formula, symmetry, system, theory, remark, formation energy E_f [eV]
BaCo2Ga9, P6/mmm, "neutral Ga on the Co site, 24 atoms per supercell, pure elements as reference", r²SCAN, -, 3.12
MnPt3Si4Y2, P-4m2, "neutral Si on the Pt site (4-fold site), 30 atoms per supercell, pure elements as reference", r²SCAN, -, 0.10
La4Te7, Cmm2, "neutral La monovacancy, in the lanthanum-rich limit, using a cell of 33 atoms", r2SCAN+D3(BJ)-ATM, doubtful: it includes the strain energy of another functional's geometry, 5.38
GaMgPd4Zn2, P4/mmm, "neutral Pd monovacancy, 32 atoms per supercell, pure elements as reference", PET-OMat-S (machine-learned potential), -, 1.59
Rb2KCoH6, Fm-3m, "neutral H vacancy, 40-atom cell, from the pure elements", HSE, doubtful: it includes the strain energy of another functional's geometry, 0.90
Mn3Nb2Rh, P63/mmc, "neutral Mn monovacancy, 36 atoms per supercell, pure elements as reference", GGA-PBEsol, -, 2.59
Cu9In2Zr, R-3m, "neutral Cu monovacancy (site 2 of 3), 36 atoms per supercell, pure elements as reference", r²SCAN, -, 1.28
La5Al2Sn, I4/mcm, "neutral La vacancy (14-fold site), 32-atom cell, from the pure elements", GGA-PBEsol, -, 1.98
ordered In0.25Ga0.75Se0.75S0.25, -, "neutral S monovacancy in a sheet, 48 atoms per supercell, pure elements as reference", PET-OMAD-S (machine-learned potential), -, 2.96
TiFe2Ga, Fm-3m, "neutral Ga vacancy, 32-atom cell, from the pure elements", BEEF-vdW, doubtful: it includes the strain energy of another functional's geometry, 4.11
Al6MoZr, P4/mmm, "neutral O interstitial, 32 atoms per supercell, pure elements as reference", GGA-PBEsol, -, -1.76
Co4IrRu2Ti, C2/m, "neutral Ti monovacancy, 32 atoms per supercell, pure elements as reference", GGA-PBEsol, doubtful: the cell isn't fully relaxed, 3.63